- bare Ge(100), with buckled dimers (p(2×2)), etch step COF2(g) → COF (on 1 Ge) + F (on 1 Ge) (COF2 breaking its C-F bond), 1.28 nm² cell: r2SCAN+rVV10 (remark: the path starts from an adduct; the saddle covers only a later part of the step) ΔE_ZPE, adsorbed reactant to TS -0.03 eV
- amorphous SiO2 with 4.1 Si-CH3 per nm², etch step (*O)2Si(CH3)2 + HF(g) + NH3(g) → (*O)SiF(CH3)2 + *OH + NH3(g) (HF breaking the Si-O back bond, with NH3 as the proton's relay), at the Si that starts bonded to O at 1.64, O at 1.65, C at 1.84 and C at 1.85 Å, whose 1.64 Å bond breaks, 1.45 nm² cell: r2SCAN+rVV10 (remark: one patch of a glass that a learned potential made; one site of one small amorphous model) ΔE_ZPE, adsorbed reactant to TS 0.07 eV, ΔE_ZPE of the transition state vs. separated reactants 0.22 eV, ZPVE correction to ΔE_coads of the two molecules in the pre-reaction state 0.16 eV
- H/Si(100)-(2×1) with one H at each end of every dimer, reaction Si-H* + In(acac)3 → Si-In(acac)2* + Hacac (ligand exchange on a hydrogen-ended surface), in-plane supercell area of 1.18 nm²: r2SCAN+rVV10 (remark: crowded by its periodic images) change in zero-point energy from the adsorbed initial state to the transition state -0.09 eV, change in zero-point energy from the separated reactants to the transition state -0.09 eV
- a-Si3N4 surface model with 4.3 NH2 sites and 4.3 NH sites per nm², etch step (*N)SiF3 + HF(g) → *NH + SiF4(g) (HF breaking the last Si-N back bond; once the site has reacted with 2 HF), initial coordination shell of the reacting Si: 3 F at 1.58, 1.58 and 1.58 Å plus 1 N at 1.67 Å, scissile bond 1.67 Å, supercell area 1.16 nm²: r2SCAN+rVV10 (remark: one patch of a glass that a learned potential made; one site of one small amorphous model; the surface is metastable, as it has a lower form) ΔE_ZPE, adsorbed reactant to TS -0.05 eV, ΔE_ZPE of the transition state vs. separated reactants 0.00 eV, vibrational zero-point correction to ΔE_ads of the unreacted molecule 0.05 eV
- (-111) surface of monoclinic ZrO2, hydroxylated with 4.5 bridging OH per nm², reaction O-H* + Ti(OiPr)4 → O-Ti(OiPr)3* + iPrOH (first ligand exchange), in-plane supercell area of 1.33 nm²: r2SCAN+rVV10 change in zero-point energy from the adsorbed initial state to the transition state -0.10 eV, change in zero-point energy from the separated reactants to the transition state -0.11 eV, ΔZPVE from isolated reactants to isolated products 0.01 eV